Computed values

Within RPBE + transition-state theory with a kT/h prefactor, a near-interface Ge dangling bond with two Si and one Ge back-bonds at SiO2 on strain-relaxed Si0.5Ge0.5(001) (0.5 Å into the Si0.5Ge0.5 from interface 2, total charge 0, reaction: Ge-H + HF → Ge-F + H2) (remark: one path at one site in one model; not checked against measurements) is found to have a log10 of the zero-point-corrected forward rate per second (at 125 °C) of -1.1 and a log10 of the zero-point-corrected forward rate per second (at 400 °C) of 4.8.

Within HISS + transition-state theory with a kT/h prefactor, a Si dangling bond (backed by one Ge, one O and one Si) near the interface of HfO2/SiO2 on Si0.5Ge0.5(001) strained to Si (0.4 Å into the Si0.5Ge0.5 from interface 4, the lower (001) face of Si0.5Ge0.5 against SiO2, total charge 0, reaction: Si-H + HF → Si-F + H2) (remark: one path at one site in one model; an end point may not be fully relaxed; not checked against measurements) is found to have a log10 of the zero-point-corrected forward rate per second (at 125 °C) of -8.6, a log10 of the zero-point-corrected forward rate per second (at 400 °C) of 0.4, a log10 of the zero-point-corrected reverse rate per second (at 125 °C) of -22.0 and a log10 of the zero-point-corrected reverse rate per second (at 400 °C) of -7.5.

an S vacancy near the interface of amorphous Al2O3 on monolayer MoS2 (1.5 Å into the monolayer MoS2 from interface 2, total charge +1, reaction: H in the S vacancy → the vacancy + H on a nearby anion) was studied in r2SCAN+rVV10 + transition-state theory with a kT/h prefactor (remark: one path at one site in one model; not checked against measurements), where its log10 of the zero-point-corrected forward rate per second (at 125 °C) equals -7.4, its log10 of the zero-point-corrected forward rate per second (at 400 °C) equals 1.1, its log10 of the zero-point-corrected reverse rate per second (at 125 °C) equals -21.1 and its log10 of the zero-point-corrected reverse rate per second (at 400 °C) equals -7.0.

Within RPBE + transition-state theory with a kT/h prefactor, a Si dangling bond (backed by two Si and one Ge, a centre of the Pb family) near the interface of Si0.75Ge0.25(001)/SiO2 interface with Si0.75Ge0.25 pseudomorphically strained to Si (0.9 Å into the Si0.75Ge0.25 from interface 1, total charge 0, reaction: Si-H + NH3 → Si-NH2 + H2) (remark: one path at one site in one model; not checked against measurements) is found to have a log10 of the zero-point-corrected forward rate per second (at 125 °C) of -2.3, a log10 of the zero-point-corrected forward rate per second (at 400 °C) of 4.2, a log10 of the zero-point-corrected reverse rate per second (at 125 °C) of -2.4 and a log10 of the zero-point-corrected reverse rate per second (at 400 °C) of 4.1.

Within HSE06 + transition-state theory with a kT/h prefactor, an O vacancy near the interface of monoclinic HfO2(001) on amorphous SiO2 (1.7 Å into the monoclinic HfO2 from interface 2, total charge +1, reaction: H in the O vacancy → the vacancy + H on a nearby anion) (remark: one path at one site in one model; not checked against measurements) is found to have a log10 of the zero-point-corrected forward rate per second (at 125 °C) of -21.3, a log10 of the zero-point-corrected forward rate per second (at 400 °C) of -7.1, a log10 of the zero-point-corrected reverse rate per second (at 125 °C) of 4.3 and a log10 of the zero-point-corrected reverse rate per second (at 400 °C) of 8.1.

Within HSE06 + transition-state theory with a kT/h prefactor, a regular O atom near the interface of amorphous SiO2 on rutile SnO2(101) (0.3 Å into the rutile SnO2 from interface 1, total charge +1, reaction: O-H → H on another O, sought towards the channel's middle) (remark: one path at one site in one model; the reactants have a lower arrangement; not checked against measurements) is found to have a log10 of the zero-point-corrected forward rate per second (at 125 °C) of 10.1 and a log10 of the zero-point-corrected forward rate per second (at 400 °C) of 11.5.

a regular Si-Ge bond near the interface of SiO2 on Ge(001) (0.2 Å into the amorphous SiO2 from interface 2, total charge 0, reaction: Si-Ge + H2O → Si-OH + H-Ge) was studied in HISS + transition-state theory with a kT/h prefactor (remark: one path at one site in one model; the bonds that change differ from those named; not checked against measurements), where its log10 of the zero-point-corrected forward rate per second (at 125 °C) equals 0.0, its log10 of the zero-point-corrected forward rate per second (at 400 °C) equals 5.5, its log10 of the zero-point-corrected reverse rate per second (at 125 °C) equals -1.4 and its log10 of the zero-point-corrected reverse rate per second (at 400 °C) equals 4.7.

Within RPBE + transition-state theory with a kT/h prefactor, a C dangling bond (backed by three C) near the SiO2/diamond(111) interface (0.7 Å into the diamond from interface 1, total charge 0, reaction: C• + HF → C-F + H) (remark: one path at one site in one model; not checked against measurements) is found to have a log10 of the zero-point-corrected forward rate per second (at 125 °C) of -25.1, a log10 of the zero-point-corrected forward rate per second (at 400 °C) of -9.3, a log10 of the zero-point-corrected reverse rate per second (at 125 °C) of 3.4 and a log10 of the zero-point-corrected reverse rate per second (at 400 °C) of 7.5.